- PaTc2Al [No. 123]: r2SCAN average imaginary part of the interband relative permittivity (800–2500 nm) 28
- BaAuSb2 [No. 63]: r2SCAN+rVV10 average imaginary part of the interband relative permittivity (800–2500 nm) 11